Calculated properties

m-hafnium(IV) oxide, Ti_Hf by DD-RSH-CAM (remark: this method missed its lab check on levels) => PL FWHM (300 K, hole capture, initial charge -1) 0.73 eV
4H-carborundum (P63mc), Nb_Si, Wyckoff 2a site, 4-fold coordinated by C, mean neighbour distance 1.88 Å by DD-RSH-CAM => PL FWHM (300 K, hole capture, initial charge 0) 0.43 eV